## O vacancy with 2 N in place of 2 O beside it near the interface of orthorhombic HfO2(100) on amorphous SiO2, offset 0.7 Å from interface no. 1 toward the interior of the orthorhombic HfO₂
r²SCAN results
remark: one site in one model; a lower state of another sort isn't counted; involves a charge at which two N have bonded as N2 or its anion; the defect moves or rebonds away from this site; includes a wider rearrangement of the stack; not checked against measurements
passivation reaction energy (negative if exothermic) exchanging atoms with N2 molecules and O2 molecules (Fermi level at mid-gap of orthorhombic HfO2): 6.88 eV